Computed values

| crystal | system | theory | log10 k_fwd (s⁻¹) at 200 °C | log10 k_fwd (s⁻¹) at 300 °C | log10 k_fwd (s⁻¹) at 400 °C |
|---|---|---|---|---|---|
| decomposition of surface-bound RuOF to surface-bound RuO and F on Ru(0001) with 13.8 coadsorbed Zn atoms per nm² | 1.02 nm² cell | harmonic transition-state theory on RPBE//rev-vdW-DF2 | 11.5 | 11.8 | 11.9 |